First-principles data

| Crystal | Case | Method | Remark | Energy relative to AbBcA BaCcB stacking [meV per unit cell] | Interlayer spacing between the facing atomic planes [Å] |
|---|---|---|---|---|---|
| a bilayer of α-In2Se3 (fourfold side up) on α-In2Se3 (fourfold side down) in AbBcA AcBbA stacking | at +1% biaxial strain, sites lettered from the bottom, anions in capitals | optB86b-vdW | not checked against measurements; sensitive to the choice of valence shells | 118.86 | 3.791 |